Task: estimate the r²SCAN+U result for ZnCoSnF$_6$ (P312, no. 149).
Answer: E$_{hull}$ 56 meV per atom, density ρ 4.68 g/cm³ and E$_{form}$ (SOC) -2.403 eV/atom